Q: What does N12 give for MgTa2O6 in C2/m, No. 12 (remark: doubtful)?
A: The me* is 1.76 m_0.